{"compound": "FeO5S", "space_group": "C2/c", "method": "r2SCAN+U shifted to the HSE06 gap", "direct absorption at 589 nm [per μm]": 7.4}
{"compound": "Pu2Cl2F3", "space_group": "C2/m", "method": "r2SCAN shifted to the HSE06 gap", "direct absorption at 589 nm [per μm]": 33}
{"compound": "potassium hexafluoroiridate(V) (KIrF6)", "space_group": "R-3", "method": "r2SCAN shifted to the HSE06 gap", "direct absorption at 589 nm [per μm]": 14}
{"compound": "C14H8ClCuN4", "space_group": "P2/c", "method": "r2SCAN+rVV10 shifted to the HSE06 gap", "direct absorption at 589 nm [per μm]": 4.3}
{"compound": "Ca2SnRuO6", "space_group": "P21/c", "method": "r2SCAN shifted to the HSE06 gap", "direct absorption at 589 nm [per μm]": 12}
{"compound": "NSe2", "space_group": "P1", "method": "r2SCAN+rVV10 shifted to the HSE06 gap", "direct absorption at 589 nm [per μm]": 7.7}
{"compound": "Cl7Cs2Cu", "space_group": "I4/mmm", "method": "r2SCAN+rVV10 shifted to the HSE06 gap", "direct absorption at 589 nm [per μm]": 38}
{"compound": "Ag2K3O4", "space_group": "Cmcm", "method": "r2SCAN shifted to the HSE06 gap", "direct absorption at 589 nm [per μm]": 9.1}
{"compound": "Cl8CuK2U", "space_group": "P2/m", "method": "r2SCAN+U shifted to the HSE06 gap", "direct absorption at 589 nm [per μm]": 0.20, "efficiency of an ideal solar cell 0.5 μm thick by direct absorption [%]": 24.9}
{"compound": "Ba2P2Si", "space_group": "P21/c", "method": "r2SCAN+rVV10 shifted to the HSE06 gap", "direct absorption at 589 nm [per μm]": 16, "efficiency of an ideal solar cell 0.5 μm thick by direct absorption [%]": 19.2}
{"compound": "NaScTe4", "space_group": "P4/nbm", "method": "r2SCAN+rVV10 shifted to the HSE06 gap", "direct absorption at 589 nm [per μm]": 21}
{"compound": "Cl6Cs2InMn", "space_group": "R-3m", "method": "r2SCAN+U+rVV10 shifted to the HSE06 gap", "direct absorption at 589 nm [per μm]": 3.5}
{"compound": "silver(II) pyrosulfate (AgS2O7)", "space_group": "P-1", "method": "r2SCAN shifted to the HSE06 gap", "direct absorption at 589 nm [per μm]": 40}
{"compound": "K3CoRh2Se6", "space_group": "C2/m", "method": "r2SCAN shifted to the HSE06 gap", "direct absorption at 589 nm [per μm]": 5.1}
{"compound": "IrO8P2Tl", "space_group": "C2/m", "method": "r2SCAN shifted to the HSE06 gap", "direct absorption at 589 nm [per μm]": 26}
{"compound": "C20H18I4N4O2", "space_group": "P-1", "method": "r2SCAN+rVV10 shifted to the HSE06 gap", "direct absorption at 589 nm [per μm]": 9.6}
{"compound": "La3PO3", "space_group": "C2/m", "method": "r2SCAN shifted to the HSE06 gap", "direct absorption at 589 nm [per μm]": 3.9}
{"compound": "CsKTe5", "space_group": "Cm", "method": "r2SCAN+rVV10 shifted to the HSE06 gap", "direct absorption at 589 nm [per μm]": 27}
{"compound": "Na2LiNpS4", "space_group": "P2/m", "method": "r2SCAN shifted to the HSE06 gap", "direct absorption at 589 nm [per μm]": 11}
{"compound": "Br4Cs2I2Pd", "space_group": "I4/mmm", "method": "r2SCAN+rVV10 shifted to the HSE06 gap", "direct absorption at 589 nm [per μm]": 34, "efficiency of an ideal solar cell 0.5 μm thick by direct absorption [%]": 23.4}
{"compound": "AgF11Pd2", "space_group": "Ibam", "method": "r2SCAN+rVV10 shifted to the HSE06 gap", "direct absorption at 589 nm [per μm]": 2.9}
{"compound": "Sr3NiRhO6", "space_group": "R-3c", "method": "r2SCAN+U shifted to the HSE06 gap", "direct absorption at 589 nm [per μm]": 20}
{"compound": "CrO6OsSr", "space_group": "P312", "method": "r2SCAN shifted to the HSE06 gap", "direct absorption at 589 nm [per μm]": 39}
{"compound": "TiS3", "space_group": "P21/m", "method": "r2SCAN+rVV10 shifted to the HSE06 gap", "direct absorption at 589 nm [per μm]": 11}
{"compound": "AgMoO6Te", "space_group": "P-31c", "method": "r2SCAN shifted to the HSE06 gap", "direct absorption at 589 nm [per μm]": 23}
{"compound": "CsO8", "space_group": "Immm", "method": "r2SCAN+rVV10 shifted to the HSE06 gap", "direct absorption at 589 nm [per μm]": 32}
{"compound": "AgBaCr2O8", "space_group": "P-1", "method": "r2SCAN shifted to the HSE06 gap", "direct absorption at 589 nm [per μm]": 5.5}
{"compound": "VS3O9", "space_group": "Cc", "method": "r2SCAN+U shifted to the HSE06 gap", "direct absorption at 589 nm [per μm]": 0.00, "efficiency of an ideal solar cell 0.5 μm thick by direct absorption [%]": 12.8}
{"compound": "C10H6N2O4Se2", "space_group": "P21/c", "method": "r2SCAN+rVV10 shifted to the HSE06 gap", "direct absorption at 589 nm [per μm]": 11}
{"compound": "Cl3I3Zr2", "space_group": "P-62m", "method": "r2SCAN+rVV10 shifted to the HSE06 gap", "direct absorption at 589 nm [per μm]": 19}
{"compound": "C17H8F3N5", "space_group": "P-1", "method": "r2SCAN+rVV10 shifted to the HSE06 gap", "direct absorption at 589 nm [per μm]": 20}
{"compound": "Na2PtC2", "space_group": "P-3m1", "method": "r2SCAN shifted to the HSE06 gap + spin-orbit coupling", "direct absorption at 589 nm [per μm]": 22}